[B3LYP-D4/C-PCM with no outer waters] aqueous [As(HPO4)(OH)4]⁻, trigonal bipyramidal, singlet, ligand bound by 1 phosphoryl O, protonated at phosphoryl O; ligand, in any protonation state: phosphate: bond length from As to the ligand's phosphoryl O = 1.883 Å, shortest bond length from As to hydroxide = 1.740 Å, longest bond length from As to hydroxide = 1.811 Å